Simulation summary

InGeGaTe3 (I4mm) was studied in DFT (PBEsol), where its Hill-averaged shear modulus G_H equals 9.64 GPa, its Hill Young's modulus E_H equals 26.83 GPa, its second-order elastic constant C11 equals 92.78 GPa, its second-order elastic constant C12 equals 57.14 GPa, its second-order elastic constant C13 equals 25.53 GPa and its second-order elastic constant C33 equals 36.29 GPa.
Within MACE-MPA-0 (machine-learned potential), LaGeNO2 (Imma, No. 74) is found to have a Hill-averaged shear modulus G_H of 76.52 GPa, a Hill Young's modulus E_H of 197.7 GPa, a ν_H of 0.292, a speed of sound (longitudinal, polycrystalline) of 6.060 km/s, a v_t (polycrystal) of 3.287 km/s and a θ_D from elastic constants of 475.9 K.
Within PET-OMAD-S (machine-learned potential), cesium thallium bromide (CsTlBr2) (R-3m, No. 166) is found to have a Hill-averaged shear modulus G_H of 6.49 GPa, a Hill Young's modulus E_H of 17.27 GPa, a second-order elastic constant C11 of 25.90 GPa, a second-order elastic constant C12 of 11.64 GPa, a second-order elastic constant C13 of 14.60 GPa and a second-order elastic constant C33 of 20.08 GPa.
Within PET-OMat-S (machine-learned potential), copper zinc iodide (Cu2ZnI4) (P-42m, No. 111) is found to have a Hill-averaged shear modulus G_H of 12.17 GPa, a Hill Young's modulus E_H of 31.10 GPa, a second-order elastic constant C11 of 33.37 GPa, a second-order elastic constant C12 of 17.68 GPa, a second-order elastic constant C13 of 18.80 GPa and a second-order elastic constant C33 of 32.49 GPa.
cesium indium sulfide (CsInS2) (I-4m2, No. 119) was studied in SG4, where its Hill-averaged shear modulus G_H equals 18.56 GPa, its Hill Young's modulus E_H equals 46.94 GPa, its second-order elastic constant C11 equals 74.86 GPa, its second-order elastic constant C12 equals 7.13 GPa and its second-order elastic constant C13 equals 20.31 GPa.
AuRbSeS (Pmc21, No. 26) was studied in SevenNet-l3i5 (machine-learned potential), where its Hill-averaged shear modulus G_H equals 6.73 GPa, its Hill Young's modulus E_H equals 18.14 GPa, its maximum zone-centre vibrational frequency of the computational cell equals 296.5 cm⁻¹, its excess enthalpy over a mechanical mixture of P4/mbm RbAuS2 and P4/mbm RbAuSe2 equals -0.416 meV per atom, its ν_H equals 0.347 and its speed of sound (longitudinal, polycrystalline) equals 2.259 km/s.
Within MACE-MPA-0 (machine-learned potential), calcium silicide (Ca2Si3) (Immm, No. 71) is found to have a Hill-averaged shear modulus G_H of 34.09 GPa, a Hill Young's modulus E_H of 86.70 GPa, a ν_H of 0.272, a speed of sound (longitudinal, polycrystalline) of 6.408 km/s, a v_t (polycrystal) of 3.587 km/s and a θ_D from elastic constants of 433.6 K.
zinc gallium tin nitride (ZnGa2SnN4) (Pmm2, No. 25) was studied in PET-OMAD-S (machine-learned potential), where its Hill-averaged shear modulus G_H equals 77.89 GPa, its Hill Young's modulus E_H equals 200.0 GPa, its ν_H equals 0.284, its speed of sound (longitudinal, polycrystalline) equals 6.379 km/s, its v_t (polycrystal) equals 3.504 km/s and its θ_D from elastic constants equals 502.2 K.